DFT results

With WC, we obtain for α-MoSi2 (space group I4/mmm) a B0 of 211 GPa. Experimentally, it has a bulk modulus of 210 GPa.
With PET-OMAD-S (machine-learned potential), we obtain for wurtzite AlAs (space group P63mc) (on the lattice of GaAs) a lowest optical-branch frequency at the BZ center (negative for an imaginary mode) of 60.88 cm⁻¹.
Calculations on Mn2FeTe3 (space group R32) (-1.5% biaxial strain in the (0001) plane) with DFT-LDA yield a magnetic moment per atom of 1.5 μB per atom.
Calculations on Nb4Pb3Ba3S16 (space group C2/m) with DFT (PBEsol) yield a theoretical density of 4.501 g/cc, an average nearest-neighbour interatomic distance of 2.416 Å, a cell parameter a of 17.71 Å, a b-axis lattice constant of 6.811 Å, a unit cell dimension c of 12.33 Å and a cell angle beta (conventional cell) of 107.9 deg.